Computed values

wurtzite GaN in P63mc, no. 186, fluorine in an interstitial position, charge +1, C1 symmetry by HSE06 at r²SCAN's lattice => F–N bond length at the defect 1.467 Å